According to DFT (r2SCAN), Rb₃LiHg₂F₉ (P3̄m1) has a heat of formation of -2.31 eV/atom.
At the r²SCAN+rVV10 level, K₂NaTlP₂ (Ibam) shows a nearest-neighbour Tl–P distance of 2.71 Å, a nearest-neighbour Na–P distance of 2.91 Å and a nearest-neighbour K–P distance of 3.33 Å.
At the DFT (r2SCAN) level, Ti₁₂CuAl₃ (P4/mmm) shows a theoretical band gap of 0.00 eV.
At the r²SCAN+rVV10 level, Ba₆InI₅ (C2/m) shows a Ba-5d N(E_F) per eV per Ba atom of 0.66, an In-5s N(E_F) per eV per In atom of 0.002, an In-5p N(E_F) per eV per In atom of 0.36 and an I-5p N(E_F) per eV per I atom of 0.035.
According to DFT (r2SCAN), LaYPd4 (Cmcm) has an imaginary part of the dielectric constant due to interband transitions at 3 eV of 14 and an imaginary part of the dielectric constant due to interband transitions at 5 eV of 8.8.
At the DFT (r2SCAN) level, dichromium nitride (Pbcn) shows a stiffness matrix element C44 of 112 GPa, a stiffness matrix element C55 of 176 GPa and a stiffness matrix element C66 of 117 GPa.
According to DFT (r2SCAN), Sc₆TiS₈ (Fm3̄m) has an unscreened plasma frequency of 2.63 eV, an rms band velocity at the Fermi level of 3.56 ×10⁵ m/s and a figure of merit ρ_0λ of 29.3 ×10⁻¹⁶ Ω m².
At the hybrid DFT (HSE06) level, Li₄CrOsO₆ (C2) shows a theoretical band gap of 2.86 eV.
According to r²SCAN+U, lithium nickel silicate (Pc) has a ΔE to next VB (same spin) of 0.04 eV.
At the DFT (r2SCAN) level, BaPd₄B (Pnma) shows a Ba-5d N(E_F) per eV per Ba atom of 0.19, a Pd-4d N(E_F) per eV per Pd atom of 0.12 and a B-2p N(E_F) per eV per B atom of 0.27.
At the DFT (r2SCAN) level, FrAg₃F₆ (P1) shows a m_h* at 16° from [101̄] of 1.6 m_0, a hole effective mass at 16° from the normal to the ac plane of 3.2 m_0 and an effective mass of holes in the [101] direction of 33 m_0.
At the DFT (r2SCAN) level, SrPd₂Ag₃ (P6/mmm) shows an imaginary part of the dielectric constant due to interband transitions at 0.5 eV of 28, an imaginary part of the dielectric constant due to interband transitions at 0.75 eV of 33, an imaginary part of the dielectric constant due to interband transitions at 1 eV of 28, an imaginary part of the dielectric constant due to interband transitions at 1.25 eV of 17, an imaginary part of the dielectric constant due to interband transitions at 1.5 eV of 14 and an imaginary part of the dielectric constant due to interband transitions at 2 eV of 8.6.
According to DFT (r2SCAN), Ti2Pt9Sb (P4/mmm) has a reflectivity for light of wavelength 450 nm of 63 %, a reflectivity for light of wavelength 550 nm of 61 %, a reflectivity for light of wavelength 633 nm of 57 % and a reflectivity for light of wavelength 650 nm of 57 %.
At the DFT (r2SCAN) level, SrPd(SeO₃)₂ (C2/c) shows a nearest-neighbour Se–O distance of 1.67 Å, a nearest-neighbour Pd–O distance of 2.02 Å and a nearest-neighbour Sr–O distance of 2.57 Å.
At the DFT (r2SCAN) level, Li₂YSbS₄ (Imma) shows a r²SCAN bandgap excluding SOC of 1.85 eV.
At the DFT (r2SCAN) level, SrEuH₂Cl₂ (P4mm) shows a saturation magnetisation μ_0M_s of 0.71 T.